compound  system  theory  remark  thermochemical threshold energy at 0 K [eV]
gas-phase dissociative electron attachment e⁻ + AcOMe → CH3C(O)OCH2⁻ + H  parent molecule: methyl acetate  CCSD(T)//ωB97X-D3(BJ)  not checked against measurements  3.65
gas-phase EI fragmentation ZrCl(NH2) + e⁻ → [Zr(NH2)]⁺ + Cl + 2e⁻  -  ωB97M-V//ωB97X-D3(BJ)  not checked against measurements; a ground state's spin is unsure  11.20